{"formula": "InAlPt2Ta2", "sg": "P-4m2", "xc": "MS1", "heat of formation [eV/atom]": -0.6}
{"formula": "Li7Cu", "sg": "C2/m", "xc": "r²SCAN", "heat of formation [eV/atom]": 0.0}
{"formula": "VTaHf2Ge2", "sg": "Immm", "xc": "TPSS", "remark": "doubtful: it includes the strain energy of another functional's geometry", "heat of formation [eV/atom]": -0.7}
{"formula": "SrScF5", "sg": "Immm", "xc": "PET-MAD-S 1.6 (machine-learned potential)", "heat of formation [eV/atom]": -4.2}
{"formula": "Ga2Cu2S5", "sg": "P63/mmc", "xc": "r2SCAN+rVV10", "heat of formation [eV/atom]": -0.6}
{"formula": "Ca2Al3Ga5", "sg": "Pm", "xc": "r²SCAN", "heat of formation [eV/atom]": -0.4}
{"formula": "NbAlO4", "sg": "Cmcm", "xc": "BLYP", "remark": "doubtful: it includes the strain energy of another functional's geometry", "heat of formation [eV/atom]": -2.8}
{"formula": "Zn3BeTeS3", "sg": "Amm2", "xc": "GGA-PBEsol", "heat of formation [eV/atom]": -0.7}
{"formula": "AlGa2N3", "sg": "Cm", "case": "Cm order with 50% unlike pairs", "xc": "MACE-MPA-0 (machine-learned potential)", "heat of formation [eV/atom]": -0.8}
{"formula": "SnCu2Te3", "sg": "Cc", "case": "Cc order", "xc": "GGA-PBEsol", "heat of formation [eV/atom]": -0.1, "experimental value": "SnCu2Te3 (phase not stated): formation enthalpy -118.7 kJ/mol (298 K, EMF)"}
{"formula": "BiCs3As6Se12", "sg": "P-3", "xc": "PET-OMat-S (machine-learned potential)", "heat of formation [eV/atom]": -0.5}
{"formula": "La2Cs2SSe3", "sg": "P3m1", "xc": "GGA-PBEsol", "heat of formation [eV/atom]": -1.8}
{"formula": "RhCoFe6", "sg": "P-4m2", "xc": "GGA-PBEsol", "heat of formation [eV/atom]": 0.0}
{"formula": "SnCsSbBr6", "sg": "P312", "xc": "GGA-PBEsol", "heat of formation [eV/atom]": -1.1}
{"formula": "Ag9Pt", "sg": "Pmmm", "xc": "PET-MAD-S 1.6 (machine-learned potential)", "heat of formation [eV/atom]": 0.0}
{"formula": "Ga2PdRh2MnTi2", "sg": "P-4m2", "xc": "AM05", "remark": "doubtful: it includes the strain energy of another functional's geometry", "heat of formation [eV/atom]": -0.7}
{"formula": "TiSn3S6Se2", "sg": "R-3m", "xc": "PET-OMAD-S (machine-learned potential)", "heat of formation [eV/atom]": -0.6}
{"formula": "MnFeSn2", "sg": "P4/mmm", "xc": "GGA-PBEsol", "remark": "not the ground state", "heat of formation [eV/atom]": 0.3}
{"formula": "CrNb3C2N2", "sg": "P3m1", "xc": "r²SCAN", "heat of formation [eV/atom]": -0.7}
{"formula": "CuSrF4", "sg": "Cmcm", "xc": "GGA-PBEsol", "heat of formation [eV/atom]": -2.7}
{"formula": "PbZn2AuBa", "sg": "I4mm", "xc": "HSE", "heat of formation [eV/atom]": -0.4}
{"formula": "Sn4Ag2Au", "sg": "C2/m", "xc": "r²SCAN", "heat of formation [eV/atom]": 0.0}
{"formula": "Sn2MoHfS8", "sg": "C2/m", "xc": "GGA-PBEsol", "heat of formation [eV/atom]": -0.7}
{"formula": "AlIn2P3", "sg": "C2/m", "xc": "GGA-PBEsol", "heat of formation [eV/atom]": -0.1}